compound, space group, case, theory, remark, substitutional energy [eV]
Cd3HgZn3Te7, No. 160, "substitutional vanadium on the zinc site (site 1 of 3), substituted fraction x = 1/9", r²SCAN+rVV10, doubtful: it includes the strain energy of another functional's geometry, 0.78
rock-salt ScS, Fm-3m, "Sn substituting for Sc, 1 in 16", vdW-DF3-opt2, doubtful: it includes the strain energy of another functional's geometry, 4.35
CoNi2Ga3, No. 123, "Fe(Co) center, substituted fraction x = 1/4", MACE-MPA-0 (machine-learned potential), -, 0.34
CsZn4P3, P4/mmm, "K substituting for Cs, 1 in 4", r²SCAN+SOC, -, 0.25
A15 Nb3Au, -, "Lu(Nb) center, substituted fraction x = 1/24", PET-MAD-S 1.6 (machine-learned potential), -, -0.24
RbPO3, No. 14, "Cs(Rb) center, substituted fraction x = 1/8", r²SCAN+rVV10, doubtful: the cell isn't fully relaxed, 0.01
rock-salt ZrC, No. 225, "Ag(Zr) center, substituted fraction x = 1/16", DFT-PBEsol, -, 7.02
Sc2Ir, No. 227, "Ru(Ir) center, substituted fraction x = 1/8", vdW-DF-cx, doubtful: it includes the strain energy of another functional's geometry, 1.08